Computed values

Formula & Space group & Functional & Volume [Å³/atom] \\
\hline
MoS3 & Pm-3m & PBE & 26 \\